First-principles data

## Sr$_{2}$Cu$_{3}$Ga (space group Fmmm, no. 69)
r2SCAN results
DOS at the Fermi level: 0.59 per eV per atom

## Ti$_{3}$O$_{3}$N$_{2}$ (space group Cm, no. 8)
r2SCAN results
electron effective mass m*: 1.40 m_e

## Mg$_{2}$TiRh$_{2}$ (space group Cmmm, no. 65)
r2SCAN results
real part of the dielectric function at 633 nm: -0.91
imaginary relative permittivity (2nk) at 633 nm: 19

## C$_{17}$H$_{13}$BF$_{2}$N$_{2}$O (space group P$\bar{1}$, no. 2)
r2SCAN+rVV10 results
2p orbital population per C atom (occupied states): 2.8
C 2p-band center vs. VBM (occupied states): -4.96 eV
1s orbital population per H atom (occupied states): 0.7
H 1s-band center vs. VBM (occupied states): -5.70 eV
2p orbital population per B atom (occupied states): 1.0
B 2p-band center vs. VBM (occupied states): -7.36 eV

## 2H-AgGaO$_{2}$ (space group P6$_{3}$/mmc, no. 194)
r2SCAN shifted to the HSE06 gap results
calculated optical absorption onset relative to E$_{g}$: 2.02 eV
absorption threshold for vertical transitions at α = 10 μm⁻¹: 4.41 eV
linear absorption coefficient (direct transitions, 589 nm): 0.00 per μm
ideal PCE at 0.5 μm absorber thickness (direct transitions only): 0.1 %

## CsZnCrCl$_{6}$ (space group P312, no. 149)
r2SCAN+U+rVV10 results
mean net atomic charge of Cs from Bader analysis: 0.90 e
mean net atomic charge of Zn from Bader analysis: 1.23 e
mean net atomic charge of Cr from Bader analysis: 1.67 e
mean net atomic charge of Cl from Bader analysis: -0.63 e

## Sc$_{3}$Ru$_{2}$Sn (space group P4/mmm, no. 123)
r2SCAN results
electric field gradient (EFG) V$_{zz}$ at ruthenium nuclei: 3.48 ×10²¹ V/m²
ruthenium electric field gradient (EFG) asymmetry parameter: 0.00
Ru NQCC (absolute value): 38.8 MHz
Ru NQR frequency ν$_{NQR}$ (highest line): 11.6 MHz
electric field gradient (EFG) V$_{zz}$ at tin nuclei: -6.59 ×10²¹ V/m²
tin electric field gradient (EFG) asymmetry parameter: 0.00

## La$_{2}$NiFeO$_{6}$ (space group C2/m, no. 12)
r2SCAN+U results
DOS at the Fermi level: 0.12 per eV per atom

## laurionite (Pb(OH)Cl)
r2SCAN shifted to the HSE06 gap with spin–orbit coupling results
refractive index along the a axis at 589 nm: 2.12
n (E ∥ b, λ = 589 nm): 2.18
n$_{c}$(589 nm): 2.19

## Sc$_{6}$SnAs$_{2}$Se$_{3}$ (space group C2/m, no. 12)
r2SCAN results
bulk resistivity times mean free path along the axis where the product is largest: 23.8 ×10⁻¹⁶ Ω m²

## CaMn2PuO6 (space group Cm)
r2SCAN+U results
volume: 11.2 Å³/atom

## NpPS (space group Cm, no. 8), 237Np Mössbauer spectrum
r2SCAN results
average isomer shift relative to NpAl$_{2}$: 20 mm/s